Simulation summary

DFT-r2SCAN gives the (110) surface of K3Pb5ThF17 (space group P1) a surface energy of 0.4 J m-2.
DFT-r2SCAN predicts that BaPb4Te5 (space group Immm) has a formation enthalpy of -0.8 eV/atom.
r2SCAN+rVV10 gives tetragonal GeSiC2 (space group P-4m2) a V/N of 11 A^3/atom.
DFT-r2SCAN gives cubic PtSbP(110) surface (space group P213) a surface energy of 1.4 J m-2.
DFT-r2SCAN gives NaCl-type ThN a magnetization M of 0.0 Bohr magnetons per atom.
anisotropic Eliashberg theory in r2SCAN predicts that hexagonal MoMg3B8 (space group P6/mmm) has a r2SCAN superconducting critical temperature from the anisotropic Eliashberg equations of 33.0 K.
phonons alone in r2SCAN, at 300 K gives tetragonal GaPd2Li (space group P4/mmm) an electron λ_mfp (300 K, r2SCAN) of 23.8 nm.
DFT-r2SCAN predicts that hexagonal TiMgB4 (space group P6/mmm) has a shear modulus of 169 GPa and a Young's modulus of elasticity of 394 GPa.
Boltzmann equation in PET-MAD, on a structure that the potential relaxed and DFT didn't predicts that monoclinic Cu6BaO4 (space group P21/c) (temperature: 300) has an off-diagonal share of the lattice thermal conductivity at 300 K in an MLIP-based BTE calculation of 62.60 %, a four-phonon scattering fraction for heat-carrying phonons at 300 K (BTE, MLIP) of 20.8 %, a phonon MFP at 50% of cumulative κL at 300 K from the Boltzmann transport equation with an MLIP of 1.6 nm, a BTE-calculated a-axis lattice thermal conductivity κL at T = 300 K using a machine learning potential (MLP) of 0.54 W/(m K), a κph,b (300 K, MLIP + BTE) of 0.60 W/(m K) and a lattice contribution to the c-axis thermal conductivity at 300 K from Boltzmann transport theory with a machine learning potential (MLP) of 0.61 W/(m K).
DFT-r2SCAN gives CaLaAs2 (space group P63/mmc) a mass density of 4.83 g/cm³, an energy above the convex hull of competing phases of 61 meV/atom and an atomisation energy per atom of 4.44 eV/atom.
DFT-r2SCAN predicts that trigonal AlLiGe2Si5As2 (space group P3m1) has a mass density of 3.33 g/cm³, an energy above the convex hull of competing phases of 50 meV/atom, an atomisation energy per atom of 4.01 eV/atom and an electronic DOS g(EF) of 0.09 per eV per atom.
DFT-HSE06 gives Cu2CdGeSe2S2 (space group C2) a theoretical Eg^dir of 1.20 eV.
Experiment gives SnO (P4/nmm) a smallest direct gap of 2.27 eV. DFT-HSE06 predicts that orthorhombic SnO (space group Cmce) has a theoretical Eg^dir of 2.44 eV.
Boltzmann equation in r2SCAN+U gives monoclinic W2BaO6 (space group C2/m) a relative contribution of phonon coherences to the lattice thermal conductivity at 300 K (BTE, r2SCAN+U) of 6.09 % and an average phonon linewidth-to-frequency ratio at 300 K from the Boltzmann transport equation with r2SCAN+U of 2.29 %.
Boltzmann equation in PET-MAD, on a structure that the potential relaxed and DFT didn't, with Cd's mass set to 65.4 gives CdSnP2 (space group P-4m2) (temperature: 300, grain: 20, mass of: Cd, mass: 65.4) a direction-averaged lattice thermal conductivity κ_lat at 300 K from the phonon BTE with a machine learning potential and one element's atomic mass altered of 30.04 W/(m K), a largest principal value of the MLIP-BTE lattice thermal conductivity tensor at 300 K after mass substitution on one element of 30.75 W/(m K), a lattice thermal conductivity along the least conductive direction at 300 K (BTE, machine-learned potential, atomic mass of one element changed) of 28.62 W/(m K), a κL,max/κL,min at 300 K with the mass of one element altered (MLIP, BTE) of 1.07, a directionally averaged lattice thermal conductivity of the isotopically pure crystal at 300 K from the Boltzmann transport equation using a machine-learned interatomic potential, with a modified mass for one element of 32.82 W/(m K) and a phonon ⟨Γ/ω⟩ at 300 K (MLIP, BTE, modified mass for one element) of 0.44 %.
r2SCAN+rVV10 predicts that monoclinic Sn2PbGeTe4(201) surface (space group Cm) has a surface energy of 0.4 J m-2.